According to LAK on r²SCAN geometries, an H atom (of a hydroxyl; nearest O at 0.965 and 2.89 Å; its O has Ga at 1.96 Å (which has 5 O), Zn at 2.15 Å (5 O), In at 2.63 Å (4 O)) at interstitial H (charge -1; as a hydroxyl; nearest metals Ga at 2.5 Å, Zn at 2.7 Å, In at 3.0 Å, In at 3.2 Å and Zn at 3.6 Å) in a-InGaZnO₄ (remark: such values missed their lab check, which had only other elements; a learned potential made the glass; metals trap two of the electrons, and in HSE06 such forms are almost never as stable as charge +1; includes a lasting rearrangement of the glass) has a nuclear quadrupole coupling constant C_Q of ²H of 0.308 MHz and an electric field gradient asymmetry parameter of 0.03.